Task: estimate the r2SCAN+rVV10 result for MgV2Se3 (P-6m2).
Answer: volume 19 A^3/atom

Q: What does DFT-r2SCAN give for yttrium cobaltite (No. 9)?
A: The ρ is 5.30 g/cm^3, the ΔE vs. competing phases is 128 meV/atom and the cohesive energy of the solid is 5.97 eV atom⁻¹.

Q: What does the RPA on two polymorphs give for rubidium hexafluorogermanate (No. 186)?
A: The RPA correction to the energy relative to the starting structure is 0.0 meV/atom, the ΔE_RPA relative to the initial structure is 0.0 meV/atom and the reduction in the energy above the starting structure due to the RPA correction is 0.0 meV/atom.

Q: What does the RPA on the volume (on r2SCAN's orbitals) give for Ru₇Si₈ (No. 146)?
A: The equilibrium volume V0 within the random phase approximation (RPA) is 13.50 A^3/atom.

Q: What does DFT-r2SCAN give for DyFe₄Si₂ (No. 58) (NM calculation)?
A: The ρ is 8.14 g/cm^3 and the DOS(EF) is 1.433 per eV per atom.

Task: estimate the DFT-r2SCAN result for Sr₃AlWN₅ (No. 2).
Answer: net spin moment 0.0 μ_B/atom

Task: estimate the r2SCAN+rVV10 result for LaVS₄ (No. 2).
Answer: ρ 4.35 g/cm^3, ΔE vs. competing phases 78 meV/atom, cohesive energy of the solid 5.12 eV atom⁻¹ and DOS(EF) 0.14 per eV per atom

Task: estimate the r2SCAN+rVV10 result for RhVS₄ (No. 2).
Answer: highest magnetic moment on any atom 1.63 μ_B, net magnetization 0.00 T and magnitude of the spin polarization at the Fermi level 0.00 %

Task: estimate the DFT-r2SCAN result for the (101) surface of Nb2V4O9 (P1).
Answer: specific surface energy 1.5 J/m²

Task: estimate the DFT-r2SCAN result for a Ta₄Si₃(310) slab (No. 220).
Answer: specific surface energy 1.9 J/m²

Q: What does DFT-r2SCAN give for Cr₂HfGeSe₆ (No. 43)?
A: The ρ is 6.00 g/cm^3, the ΔE vs. competing phases is 64 meV/atom and the cohesive energy of the solid is 4.11 eV atom⁻¹.

Q: What does r2SCAN+rVV10 give for IrS2 (Fd-3m)?
A: The net spin moment is 0.0 μ_B/atom.

Task: estimate the DFT-r2SCAN result for CsMn₂SbBr₂ (No. 194).
Answer: formation enthalpy -1.0 eV atom⁻¹

Task: estimate the r2SCAN+U result for CaMg₂VO₄ (No. 166).
Answer: calculated band gap 2.0 eV

Q: What does DFT-r2SCAN give for KTlBiF₆ (No. 159)?
A: The net spin moment is 0.0 μ_B/atom.

Q: What does PET-MAD, harmonic, on a structure that the potential relaxed and DFT didn't give for BiSb₂Se₅ (No. 58)?
A: The wavenumber of the lowest-lying q = 0 optical phonon computed with an ML potential (negative for an unstable mode) is 5 cm⁻¹, the ML-potential frequency of the top Gamma-point phonon excluding the LO shift is 231 cm⁻¹, the phonon ω_min over cell-doubling q (ML potential, < 0 if imaginary) is 3 cm⁻¹, the most negative phonon frequency (MLIP, 0 if no imaginary modes) is 0 cm⁻¹, the phonon ω_max (MLIP) is 231 cm⁻¹ and the first moment of the normalised phonon DOS from a machine-learned potential is 110 cm⁻¹.

Task: estimate the DFT-r2SCAN result for Ti₂GeO₂ (No. 63).
Answer: volume 13 A^3/atom

Task: estimate the DFT-r2SCAN result for TiMn2Pd2 (Immm).
Answer: energy lowering from the most stable collinear to a spiral spin structure 0.0 meV per magnetic atom, spin-spiral rotation angle per unit length 0 ° per nm, angle away from parallel or antiparallel alignment for the spiral's nearest rotating spins 0.00 degrees and proportion of the spin-twist energy penalty cancelled by competing interactions 0.00 %

Task: estimate the r2SCAN+rVV10 result for AgSbO₂(OH)₂ (No. 14).
Answer: volume 10 A^3/atom

Q: What does r2SCAN+rVV10 give for ScMn3P3 (Cm)?
A: The net spin moment is 0.1 μ_B/atom.

Q: What does DFT-r2SCAN give for BiCr₂O₅ (No. 14)?
A: The ρ is 6.95 g/cm^3 and the cohesive energy of the solid is 4.92 eV atom⁻¹.

Q: What does r2SCAN+U give for Na₃Cu₃O₄ (No. 12)?
A: The volume is 12 A^3/atom.

Q: What does r2SCAN+U give for Cs₄Mn₃(AsF₆)F₉ (No. 11)?
A: The highest magnetic moment on any atom is 4.28 μ_B, the net magnetization is 0.00 T and the ferromagnetic stabilization energy relative to the lowest competing magnetic order is -19 meV per magnetic atom.

Task: estimate the PBEsol+DMFT at 600 K with a fixed double counting result for NiTi₆N₇ (No. 11) (double counting: fixed, bands: pbesol, kelvin: 600).
Answer: relative DMFT spectral weight of the magnetic ions at the poorer gap edge (taken as 0 for no gap or a gap set by a wide band) 0.00 %